Relaxed structures from a DFT study of Sc on B's site at the coherent twin boundary on (111) in BAs (F-43m); a rotation twin

They can include metastable forms, forms that only their symmetry keeps from distorting, and reference structures, such as a clean host or a free molecule. Many lattices were held, and may come from another functional. Learned potentials proposed many of the starting structures, and made any amorphous part.

A periodic cell with the fault and a point defect at one site (144 As, 143 B and 1 Sc atoms), relaxed in r2SCAN:
288
Lattice="10.1538 -5.8623 0 0 11.7246 0 0 0 33.2042" pbc="T T T"
As 3.383 5.862 2.05
As 10.152 -5.862 2.055
As 8.461 -2.931 2.054
As 3.383 0 2.055
As 6.767 0 2.05
As 10.152 0 2.05
As 1.691 2.931 2.055
As 5.075 2.931 2.053
As 8.46 2.932 2.05
As 6.768 5.863 2.05
As 1.691 8.794 2.053
As 5.074 8.794 2.05
B 6.767 -3.907 2.74
B 1.691 -0.974 2.748
B 5.076 -0.977 2.743
B 8.459 -0.976 2.74
B 0.001 1.953 2.748
B 3.381 1.953 2.748
B 6.769 1.955 2.74
B 10.153 1.953 2.74
B 1.691 4.886 2.743
B 5.077 4.886 2.739
B 8.46 4.886 2.743
B 3.383 7.815 2.74
As 6.764 -3.906 4.809
As 10.146 -3.904 4.825
As 5.076 -0.978 4.815
As 8.456 -0.975 4.809
As 3.388 1.958 4.826
As 6.77 1.957 4.81
As 10.152 1.951 4.809
As 1.69 4.888 4.815
As 5.078 4.887 4.809
As 8.457 4.885 4.815
As 3.382 7.812 4.809
As 1.69 10.741 4.826
B 6.768 -1.954 5.507
B 10.147 -1.945 5.503
B 1.69 0.978 5.513
B 5.084 0.978 5.503
B 8.459 0.978 5.499
B 3.387 3.917 5.504
B 6.767 3.909 5.507
B 10.147 3.901 5.504
B 1.69 6.84 5.508
B 5.075 6.84 5.499
B 8.45 6.841 5.503
B 3.386 9.762 5.503
As 6.768 -1.954 7.581
As 10.138 -1.933 7.57
As 1.69 0.978 7.604
As 5.098 0.98 7.57
As 8.459 0.978 7.568
As 3.395 3.929 7.57
As 6.765 3.909 7.581
As 10.141 3.889 7.571
As 1.69 6.842 7.581
As 5.075 6.841 7.567
As 8.436 6.843 7.57
As 3.392 9.75 7.57
B 8.46 -2.93 8.272
B 3.464 -0.046 8.285
B 6.785 0 8.277
B 10.143 0.018 8.277
B 5.074 2.932 8.272
B 8.449 2.917 8.277
B 1.69 3.027 8.286
B 10.07 5.817 8.287
B 3.391 5.881 8.277
B 6.749 5.862 8.277
B 1.69 8.795 8.273
B 5.085 8.779 8.276
As 3.769 -0.221 10.335
Sc 1.691 0.979 10.253
As 1.691 3.378 10.336
As 9.766 5.641 10.337
As 8.462 -2.93 10.367
As 6.844 -0.009 10.373
As 10.123 0.074 10.374
As 5.074 2.932 10.367
As 8.412 2.872 10.374
As 3.412 5.936 10.374
As 6.691 5.854 10.374
As 5.123 8.734 10.373
As 1.691 8.798 10.367
B 6.777 -1.958 11.066
B 10.085 -1.839 11.083
B 5.207 0.981 11.083
B 8.46 0.979 11.082
B 10.088 3.795 11.084
B 6.758 3.905 11.067
B 3.451 4.023 11.083
B 5.075 6.841 11.082
B 8.329 6.843 11.083
B 1.691 6.853 11.067
B 3.448 9.657 11.083
As 1.692 0.979 13.016
As 6.774 -1.955 13.139
As 10.148 -1.942 13.143
As 5.087 0.98 13.143
As 8.461 0.98 13.148
As 3.39 3.92 13.143
As 6.763 3.908 13.139
As 10.148 3.901 13.144
As 1.691 6.848 13.139
As 5.076 6.842 13.148
As 8.45 6.842 13.144
As 3.389 9.763 13.143
B 6.765 -3.906 13.838
B 1.692 -0.955 13.797
B 5.082 -0.978 13.823
B 8.459 -0.972 13.837
B 0.017 1.946 13.796
B 3.367 1.946 13.796
B 6.771 1.957 13.837
B 10.151 1.954 13.838
B 1.692 4.894 13.824
B 5.078 4.89 13.837
B 8.455 4.884 13.824
B 3.385 7.817 13.837
As 6.768 -3.904 15.906
As 1.692 -0.974 15.876
As 5.077 -0.975 15.896
As 8.46 -0.975 15.905
As 0.001 1.956 15.875
As 3.384 1.956 15.876
As 6.77 1.958 15.905
As 1.692 4.888 15.897
As 5.079 4.887 15.905
As 8.461 4.887 15.897
As 0.001 7.817 15.906
As 3.384 7.817 15.905
B 5.076 -2.928 16.592
B 8.465 -2.932 16.587
B 0.002 0.004 16.576
B 3.381 0.004 16.576
B 6.768 0.002 16.592
B 1.692 2.93 16.576
B 5.073 2.931 16.587
B 8.462 2.934 16.592
B 0 5.863 16.592
B 3.384 5.863 16.592
B 6.77 5.864 16.592
B 1.692 8.8 16.587
As 5.076 -2.929 18.662
As 8.462 -2.931 18.658
As 0 0.002 18.652
As 3.382 0.002 18.652
As 6.767 0.001 18.662
As 1.692 2.931 18.652
As 5.074 2.932 18.658
As 8.461 2.933 18.662
As 0 5.863 18.662
As 3.383 5.863 18.662
As 6.769 5.864 18.662
As 1.691 8.796 18.659
B 8.463 -4.884 19.349
B 3.383 -1.951 19.349
B 1.691 0.978 19.345
B 5.074 0.978 19.349
B 0 3.908 19.349
B 3.382 3.908 19.349
B -0.001 9.773 19.349
B 6.769 -1.954 19.351
B 8.46 0.978 19.351
B 6.767 3.909 19.351
B 1.691 6.841 19.351
B 5.076 6.841 19.351
As 8.461 -4.885 21.421
As 3.382 -1.952 21.421
As 6.768 -1.954 21.422
As 10.153 -1.954 21.421
As 1.69 0.978 21.418
As 5.074 0.977 21.421
As 8.459 0.978 21.422
As 3.382 3.908 21.421
As 6.767 3.908 21.422
As 10.152 3.91 21.421
As 1.69 6.84 21.422
As 5.075 6.84 21.422
B 6.767 -3.908 22.112
B 10.152 -3.908 22.113
B 1.69 -0.976 22.112
B 5.075 -0.977 22.112
B 8.46 -0.977 22.112
B 3.381 1.954 22.111
B 6.766 1.954 22.112
B 10.152 1.955 22.112
B 1.69 4.885 22.112
B 5.074 4.885 22.112
B 8.459 4.885 22.112
B 3.382 7.818 22.112
As 10.152 -3.908 24.183
As 1.69 -0.977 24.182
As 5.074 -0.977 24.182
As 8.459 -0.977 24.183
As 3.382 1.953 24.182
As 6.766 1.954 24.183
As 10.151 1.954 24.183
As 1.689 4.885 24.183
As 5.074 4.885 24.183
As 8.459 4.885 24.183
As 3.382 7.817 24.183
As 6.767 7.816 24.183
B 8.459 -2.932 24.875
B 3.382 0 24.875
B 6.766 -0.001 24.875
B 10.151 0 24.875
B 1.69 2.931 24.874
B 5.073 2.931 24.874
B 8.458 2.931 24.875
B 3.382 5.862 24.874
B 6.766 5.862 24.875
B 10.151 5.862 24.874
B 1.689 8.794 24.875
B 5.074 8.793 24.875
As 8.459 -2.932 26.968
As 3.383 -0.001 26.968
As 6.767 -0.001 26.968
As 10.151 0 26.968
As 1.69 2.931 26.968
As 5.075 2.931 26.968
As 8.459 2.931 26.968
As 3.382 5.862 26.968
As 6.767 5.862 26.968
As 10.152 5.862 26.968
As 1.69 8.793 26.968
As 5.075 8.793 26.968
B 10.152 -3.909 27.663
B 5.075 -0.978 27.664
B 8.46 -0.977 27.664
B 3.383 1.954 27.663
B 6.767 1.954 27.664
B 10.152 1.954 27.664
B 1.69 4.885 27.664
B 5.075 4.885 27.664
B 8.46 4.885 27.664
B 3.383 7.816 27.664
B 6.768 7.816 27.664
B 1.691 10.747 27.663
As 6.768 -3.909 29.732
As 10.153 -3.908 29.731
As 1.691 -0.977 29.732
As 5.076 -0.978 29.732
As 8.46 -0.977 29.732
As 3.383 1.954 29.732
As 6.768 1.954 29.732
As 10.152 1.954 29.732
As 1.691 4.885 29.732
As 5.075 4.885 29.732
As 8.46 4.885 29.732
As 3.383 7.816 29.732
B 8.461 -4.885 30.422
B 3.383 -1.954 30.422
B 6.769 -1.955 30.422
B 1.691 0.977 30.422
B 5.075 0.977 30.422
B 8.46 0.977 30.422
B -0.001 3.908 30.422
B 3.383 3.908 30.422
B 6.768 3.908 30.422
B 10.153 3.909 30.422
B 1.691 6.84 30.422
B 5.076 6.839 30.422
As 8.461 -4.886 32.494
As 3.384 -1.954 32.493
As 6.769 -1.955 32.494
As 1.691 0.977 32.494
As 5.075 0.976 32.493
As 8.46 0.977 32.494
As 0 3.908 32.494
As 3.383 3.908 32.493
As 6.768 3.908 32.494
As 1.691 6.84 32.494
As 5.076 6.839 32.493
As -0.001 9.771 32.494
B 5.076 -2.931 33.183
B 8.462 -2.932 33.185
B 0 0 33.186
B 3.383 0 33.186
B 6.768 0 33.183
B 1.692 2.931 33.186
B 5.075 2.93 33.184
B 8.461 2.932 33.184
B -0.001 5.862 33.183
B 3.384 5.862 33.183
B 6.769 5.862 33.183
B 1.692 8.795 33.185

A periodic cell with the fault and a point defect at one site (144 As, 143 B and 1 Sc atoms), relaxed in r2SCAN:
288
Lattice="10.1538 -5.8623 0 0 11.7246 0 0 0 33.2042" pbc="T T T"
As 8.428 -2.912 2.026
As 5.109 2.95 2.026
As 1.692 8.756 2.026
As 3.401 -0.01 2.083
As 6.769 0.005 2.054
As 10.149 -0.002 2.054
As 8.465 2.929 2.054
As 1.691 2.952 2.083
As 3.388 5.861 2.054
As 6.769 5.868 2.054
As 10.136 5.853 2.083
As 5.072 8.792 2.054
B 10.079 -3.865 2.752
B 5.09 -0.984 2.762
B 8.454 -0.967 2.75
B 10.149 1.943 2.75
B 3.458 1.997 2.752
B 6.781 1.956 2.75
B 1.692 4.902 2.762
B 5.084 4.896 2.75
B 8.448 4.878 2.762
B 3.389 7.806 2.75
B 6.757 7.819 2.75
B 1.692 10.663 2.752
Sc 1.692 0.978 4.458
As 9.804 -3.706 4.832
As 5.078 -0.978 4.833
As 8.417 -0.922 4.828
As 10.129 1.889 4.828
As 6.837 1.966 4.828
As 3.734 2.156 4.832
As 1.692 4.888 4.833
As 5.121 4.939 4.828
As 8.459 4.885 4.833
As 3.409 7.751 4.828
As 6.7 7.828 4.828
As 1.692 10.345 4.832
B 6.762 -1.95 5.52
B 10.09 -1.841 5.536
B 5.205 0.976 5.537
B 8.461 0.978 5.522
B 10.088 3.798 5.536
B 6.775 3.913 5.52
B 3.447 4.021 5.536
B 1.692 6.832 5.52
B 5.076 6.84 5.522
B 8.333 6.838 5.536
B 3.45 9.66 5.537
As 1.692 0.977 7.395
As 6.766 -1.952 7.592
As 10.15 -1.944 7.596
As 5.087 0.975 7.596
As 8.461 0.977 7.594
As 3.388 3.918 7.596
As 6.772 3.91 7.592
As 10.147 3.9 7.596
As 1.692 6.836 7.592
As 5.077 6.839 7.594
As 8.451 6.838 7.596
As 3.391 9.763 7.596
B 0.028 0.016 8.231
B 3.357 0.016 8.232
B 1.692 2.899 8.231
B 8.458 -2.929 8.277
B 6.773 -0.001 8.288
B 10.153 0.004 8.288
B 5.081 2.933 8.277
B 8.459 2.928 8.288
B 3.386 5.866 8.288
B 6.765 5.862 8.288
B 1.692 8.789 8.277
B 5.08 8.79 8.288
As 0.007 0.003 10.34
As 3.379 0.003 10.34
As 1.693 2.924 10.34
As 5.079 -2.932 10.377
As 8.462 -2.931 10.37
As 6.77 -0.001 10.377
As 5.077 2.931 10.37
As 8.461 2.931 10.377
As 0.001 5.863 10.377
As 3.385 5.863 10.377
As 6.769 5.861 10.377
As 1.693 8.793 10.37
B 1.692 0.977 11.049
B 8.468 -4.888 11.058
B 6.771 -1.955 11.069
B 3.384 -1.948 11.058
B 5.071 0.974 11.058
B 8.462 0.977 11.071
B 0.005 3.904 11.058
B 3.38 3.904 11.058
B 6.768 3.907 11.069
B 1.693 6.841 11.069
B 5.077 6.839 11.071
B 0.001 9.777 11.058
As 8.465 -4.887 13.128
As 3.384 -1.952 13.128
As 6.771 -1.955 13.135
As 1.693 0.976 13.121
As 5.075 0.976 13.128
As 8.462 0.976 13.137
As 0.003 3.905 13.128
As 3.383 3.905 13.128
As 6.769 3.907 13.135
As 1.693 6.84 13.135
As 5.077 6.839 13.137
As 0.001 9.773 13.128
B 6.772 -3.91 13.823
B 1.693 -0.975 13.819
B 5.077 -0.977 13.821
B 8.464 -0.979 13.823
B 0.003 1.952 13.819
B 3.383 1.952 13.819
B 6.767 1.952 13.823
B 1.693 4.884 13.821
B 5.075 4.883 13.823
B 8.463 4.885 13.821
B 0 7.818 13.823
B 3.385 7.818 13.823
As 6.771 -3.91 15.894
As 1.693 -0.977 15.892
As 5.077 -0.978 15.893
As 8.463 -0.979 15.894
As 0.001 1.953 15.892
As 3.384 1.953 15.892
As 6.768 1.953 15.894
As 1.693 4.884 15.893
As 5.076 4.883 15.894
As 8.462 4.885 15.893
As 0.001 7.817 15.894
As 3.385 7.817 15.894
B 5.078 -2.932 16.584
B 8.463 -2.933 16.585
B 0.001 -0.001 16.584
B 3.385 -0.001 16.584
B 6.77 -0.002 16.584
B 1.693 2.93 16.584
B 5.076 2.929 16.585
B 8.461 2.93 16.584
B 0.001 5.862 16.584
B 3.384 5.862 16.584
B 6.769 5.861 16.584
B 1.693 8.794 16.585
As 5.078 -2.932 18.657
As 8.462 -2.933 18.657
As 0 -0.001 18.656
As 3.385 -0.001 18.656
As 6.77 -0.001 18.657
As 1.693 2.93 18.656
As 5.077 2.93 18.657
As 8.461 2.93 18.657
As 0.001 5.861 18.657
As 3.385 5.861 18.657
As 6.769 5.861 18.657
As 1.693 8.793 18.657
B 3.385 -1.955 19.348
B 6.77 -1.956 19.348
B 1.692 0.976 19.348
B 5.077 0.976 19.348
B 8.462 0.976 19.348
B 0 3.907 19.348
B 3.384 3.907 19.348
B 6.769 3.907 19.348
B 1.692 6.839 19.348
B 5.077 6.838 19.348
B 8.462 6.838 19.348
B 0 9.769 19.348
As 8.462 -4.886 21.42
As 3.385 -1.955 21.42
As 6.769 -1.955 21.42
As 1.692 0.976 21.42
As 5.077 0.976 21.42
As 8.462 0.976 21.42
As 0 3.907 21.42
As 3.385 3.907 21.42
As 6.769 3.907 21.42
As 1.692 6.839 21.42
As 5.077 6.838 21.42
As 0 9.77 21.42
B 6.769 -3.909 22.111
B 5.077 -0.978 22.111
B 8.462 -0.978 22.111
B 0 1.953 22.11
B 3.385 1.953 22.111
B 6.769 1.953 22.111
B 1.692 4.884 22.111
B 5.077 4.884 22.111
B 8.461 4.884 22.111
B 0 7.816 22.111
B 3.384 7.816 22.111
B 1.692 10.746 22.111
As 6.769 -3.909 24.182
As 1.692 -0.978 24.181
As 5.077 -0.978 24.182
As 8.462 -0.978 24.182
As 0 1.954 24.181
As 3.385 1.954 24.181
As 6.769 1.953 24.182
As 1.692 4.885 24.182
As 5.077 4.885 24.182
As 8.461 4.885 24.182
As 0 7.816 24.182
As 3.385 7.816 24.182
B 5.077 -2.932 24.874
B 8.462 -2.932 24.874
B 0 0 24.873
B 3.384 0 24.873
B 6.769 -0.001 24.874
B 1.692 2.93 24.873
B 5.076 2.93 24.874
B 8.461 2.93 24.874
B 0 5.862 24.874
B 3.384 5.862 24.874
B 6.769 5.862 24.874
B 1.692 8.793 24.874
As 5.077 -2.932 26.968
As 8.462 -2.932 26.968
As 0.001 0 26.966
As 3.383 0 26.966
As 6.769 -0.001 26.968
As 1.692 2.93 26.966
As 5.076 2.93 26.968
As 8.461 2.931 26.968
As 0 5.862 26.968
As 3.384 5.862 26.968
As 6.769 5.862 26.968
As 1.692 8.794 26.968
B 6.77 -3.909 27.664
B 1.692 -0.976 27.664
B 5.075 -0.976 27.661
B 8.462 -0.977 27.664
B 0.001 1.953 27.664
B 3.384 1.953 27.664
B 6.769 1.953 27.664
B 1.692 4.883 27.661
B 5.076 4.885 27.664
B 8.463 4.886 27.661
B 0 7.817 27.664
B 3.385 7.817 27.664
As 6.769 -3.908 29.733
As 1.692 -0.976 29.734
As 5.074 -0.976 29.727
As 8.461 -0.977 29.733
As 0.001 1.954 29.734
As 3.383 1.954 29.734
As 6.769 1.954 29.733
As 1.692 4.882 29.727
As 5.076 4.885 29.733
As 8.464 4.887 29.727
As 0 7.817 29.733
As 3.384 7.817 29.733
B 8.464 -4.887 30.424
B 3.384 -1.951 30.424
B 6.764 -1.951 30.416
B 1.692 0.977 30.428
B 5.074 0.976 30.424
B 8.461 0.977 30.423
B 0.002 3.907 30.424
B 3.382 3.907 30.424
B 6.774 3.911 30.416
B 1.692 6.834 30.416
B 5.077 6.84 30.423
B 0 9.774 30.424
As 8.461 -4.882 32.498
As 10.151 -1.955 32.498
As 6.759 -1.948 32.483
As 1.692 0.977 32.506
As 5.076 0.98 32.498
As 8.461 0.977 32.495
As 3.387 3.907 32.498
As 6.779 3.914 32.483
As 1.692 6.828 32.483
As 5.076 6.84 32.495
As 0.002 9.769 32.498
As 3.382 9.769 32.498
B 5.074 -2.929 33.185
B 8.445 -2.921 33.168
B 0.005 0.004 33.199
B 3.379 0.004 33.199
B 6.766 0.002 33.185
B 1.692 2.925 33.199
B 5.093 2.941 33.168
B 8.464 2.933 33.186
B 0 5.86 33.186
B 3.384 5.86 33.186
B 6.771 5.864 33.186
B 1.692 8.775 33.168

A periodic cell with the fault and a point defect at one site (144 As, 143 B and 1 Sc atoms), relaxed in r2SCAN:
288
Lattice="10.1538 -5.8623 0 0 11.7246 0 0 0 33.2042" pbc="T T T"
As 8.401 -2.916 1.96
As 3.375 -0.009 2.024
As 6.747 -0.001 2.036
As 10.135 -0.014 2.033
As 1.679 2.928 2.024
As 8.439 2.919 2.037
As 3.373 5.843 2.036
As 6.747 5.849 2.038
As 10.14 5.855 2.021
As 1.675 8.734 1.96
As 5.055 8.784 2.033
As 5.037 2.908 2.051
B 10.087 -3.868 2.604
B 1.693 10.67 2.604
B 5.063 -0.987 2.731
B 8.436 -0.977 2.722
B 10.134 1.939 2.718
B 6.741 1.951 2.738
B 1.676 4.878 2.731
B 5.06 4.862 2.738
B 8.452 4.88 2.712
B 3.372 7.795 2.722
B 6.746 7.807 2.717
B 3.345 1.931 2.775
As 9.911 -3.632 4.602
As 1.81 10.399 4.602
As 5.078 -0.978 4.811
As 8.414 -0.919 4.811
As 10.123 1.913 4.802
As 6.726 1.961 4.817
As 5.061 4.845 4.817
As 1.693 4.887 4.811
As 8.465 4.888 4.783
As 3.411 7.746 4.811
As 6.719 7.811 4.802
As 3.221 1.86 4.87
B 8.417 -4.833 5.462
B 6.762 -1.953 5.505
B 10.105 -1.833 5.503
B 5.016 0.985 5.508
B 8.411 1.001 5.5
B 3.361 3.851 5.508
B 6.766 3.906 5.509
B 1.69 6.833 5.505
B 5.072 6.784 5.5
B 0.022 9.705 5.462
B 3.465 9.668 5.503
Sc 0.844 0.487 5.825
As 8.495 -4.848 7.583
As 3.41 -1.948 7.589
As 6.784 -1.936 7.582
As 5.102 0.987 7.591
As 8.479 0.995 7.576
As 0.018 3.928 7.589
As 3.406 3.925 7.592
As 6.788 3.919 7.581
As 1.715 6.843 7.583
As 5.102 6.846 7.576
As 0.049 9.781 7.583
As 1.844 1.065 7.914
B 5.101 -2.925 8.281
B 8.482 -2.901 8.285
B 0.057 0.033 8.35
B 6.795 0.021 8.282
B 5.096 2.942 8.288
B 8.484 2.953 8.271
B 0.017 5.88 8.281
B 3.416 5.874 8.282
B 6.799 5.871 8.271
B 1.729 8.796 8.285
B 3.48 -0.017 8.387
B 1.726 3.023 8.387
As 5.104 -2.923 10.381
As 8.486 -2.915 10.383
As 0.017 0.01 10.422
As 6.797 0.015 10.38
As 5.096 2.942 10.386
As 8.485 2.948 10.374
As 0.02 5.882 10.38
As 3.411 5.879 10.38
As 6.795 5.875 10.373
As 1.719 8.807 10.383
As 3.444 -0.009 10.453
As 1.714 2.987 10.453
B 8.478 -4.869 11.086
B 3.415 -1.961 11.106
B 6.793 -1.941 11.076
B 1.725 0.996 11.1
B 5.119 0.993 11.107
B 8.485 0.994 11.073
B 0.009 3.938 11.106
B 3.419 3.937 11.107
B 6.791 3.921 11.073
B 1.716 6.853 11.076
B 5.103 6.851 11.074
B 0.022 9.776 11.086
As 6.789 -1.942 13.147
As 8.482 0.992 13.146
As 6.791 3.921 13.146
As 5.1 6.849 13.146
As 1.713 6.85 13.147
As 8.479 -4.871 13.152
As 3.406 -1.955 13.164
As 1.715 0.99 13.162
As 5.107 0.993 13.165
As 0.01 3.928 13.164
As 3.413 3.927 13.164
As 0.021 9.778 13.152
B 6.787 -3.896 13.838
B 1.713 -0.969 13.842
B 5.098 -0.968 13.841
B 8.475 -0.96 13.844
B 0.017 1.968 13.842
B 3.409 1.968 13.845
B 6.795 1.969 13.845
B 1.711 4.899 13.841
B 5.103 4.899 13.845
B 8.481 4.897 13.835
B 0.02 7.825 13.838
B 3.406 7.819 13.844
As 6.784 -3.899 15.908
As 1.708 -0.97 15.91
As 5.093 -0.969 15.91
As 8.473 -0.965 15.911
As 0.014 1.964 15.91
As 3.402 1.964 15.912
As 6.789 1.965 15.912
As 1.708 4.895 15.91
As 5.096 4.896 15.912
As 8.478 4.895 15.906
As 0.016 7.824 15.908
As 3.401 7.82 15.911
B 5.091 -2.924 16.598
B 8.474 -2.921 16.597
B 0.015 0.008 16.596
B 3.4 0.008 16.596
B 6.782 0.01 16.6
B 1.707 2.94 16.597
B 5.094 2.941 16.598
B 8.478 2.941 16.598
B 0.014 5.871 16.598
B 3.4 5.869 16.6
B 6.786 5.872 16.598
B 1.707 8.799 16.596
As 5.087 -2.926 18.666
As 8.471 -2.925 18.665
As 0.01 0.005 18.665
As 3.395 0.005 18.665
As 6.779 0.007 18.667
As 1.702 2.937 18.666
As 5.088 2.938 18.666
As 8.473 2.937 18.666
As 0.01 5.868 18.666
As 3.396 5.867 18.667
As 6.781 5.869 18.666
As 1.703 8.798 18.665
B 8.471 -4.879 19.353
B 3.393 -1.949 19.353
B 6.778 -1.948 19.354
B 1.701 0.982 19.352
B 5.086 0.983 19.354
B 8.471 0.983 19.354
B 0.009 3.913 19.353
B 3.394 3.912 19.354
B 6.78 3.914 19.353
B 1.702 6.843 19.354
B 5.087 6.844 19.354
B 0.01 9.775 19.353
As 8.467 -4.883 21.422
As 3.39 -1.952 21.422
As 6.774 -1.951 21.422
As 1.697 0.98 21.421
As 5.082 0.98 21.422
As 8.467 0.98 21.422
As 0.005 3.911 21.422
As 3.39 3.91 21.422
As 6.775 3.911 21.421
As 1.697 6.842 21.422
As 5.083 6.842 21.422
As 0.005 9.773 21.421
B 6.774 -3.906 22.11
B 1.696 -0.975 22.109
B 5.081 -0.975 22.109
B 8.465 -0.975 22.109
B 0.004 1.956 22.109
B 3.388 1.956 22.109
B 6.773 1.956 22.109
B 1.696 4.887 22.109
B 5.081 4.887 22.109
B 8.466 4.887 22.109
B 0.004 7.819 22.11
B 3.389 7.818 22.109
As 6.769 -3.909 24.177
As 1.692 -0.978 24.176
As 5.076 -0.978 24.176
As 8.461 -0.978 24.176
As 0 1.953 24.176
As 3.385 1.954 24.176
As 6.769 1.954 24.176
As 1.692 4.884 24.176
As 5.077 4.884 24.176
As 8.461 4.885 24.176
As 0 7.816 24.177
As 3.384 7.816 24.176
B 8.461 -2.933 24.866
B 3.382 -0.001 24.864
B 6.768 -0.001 24.865
B 10.152 -0.001 24.865
B 1.691 2.929 24.864
B 5.076 2.93 24.866
B 8.46 2.93 24.865
B 3.384 5.861 24.865
B 6.768 5.861 24.865
B 10.152 5.861 24.866
B 1.691 8.793 24.866
B 5.075 8.792 24.865
As 8.456 -2.935 26.956
As 3.377 -0.003 26.953
As 6.763 -0.003 26.954
As 10.148 -0.004 26.954
As 1.686 2.925 26.953
As 5.072 2.928 26.957
As 8.455 2.927 26.955
As 3.379 5.857 26.954
As 6.762 5.858 26.955
As 10.147 5.858 26.956
As 1.686 8.789 26.957
As 5.071 8.789 26.954
B 10.147 -3.914 27.649
B 5.068 -0.979 27.642
B 8.455 -0.981 27.648
B 3.378 1.95 27.648
B 6.763 1.95 27.65
B 10.147 1.949 27.648
B 1.686 4.877 27.642
B 8.453 4.88 27.648
B 3.379 7.811 27.648
B 6.762 7.812 27.648
B 1.685 10.743 27.649
B 5.071 4.881 27.65
As 10.142 -3.916 29.716
As 5.061 -0.98 29.704
As 8.448 -0.982 29.713
As 3.374 1.948 29.714
As 6.759 1.948 29.716
As 10.143 1.944 29.713
As 1.682 4.872 29.704
As 5.067 4.879 29.716
As 8.448 4.877 29.714
As 3.374 7.807 29.713
As 6.756 7.811 29.713
As 1.68 10.74 29.716
B 6.747 -1.954 30.388
B 10.142 -1.96 30.398
B 1.682 0.97 30.404
B 5.066 0.972 30.401
B 8.45 0.97 30.405
B 3.375 3.901 30.401
B 6.757 3.901 30.408
B 10.14 3.899 30.4
B 1.681 6.819 30.388
B 5.066 6.832 30.405
B 8.448 6.83 30.4
B 3.374 9.762 30.398
As 6.735 -1.952 32.449
As 1.677 6.808 32.449
As 10.133 -1.963 32.465
As 1.68 0.969 32.474
As 5.061 0.971 32.471
As 8.445 0.968 32.477
As 3.371 3.897 32.471
As 6.75 3.897 32.481
As 10.136 3.893 32.468
As 5.061 6.829 32.477
As 8.44 6.831 32.468
As 3.367 9.757 32.466
B 8.415 -2.924 33.115
B 1.676 8.749 33.116
B 3.374 -0.011 33.159
B 6.749 -0.005 33.164
B 10.137 -0.013 33.161
B 1.678 2.927 33.159
B 5.057 2.919 33.176
B 8.443 2.921 33.167
B 3.371 5.847 33.164
B 6.752 5.851 33.167
B 10.137 5.852 33.155
B 5.057 8.785 33.161
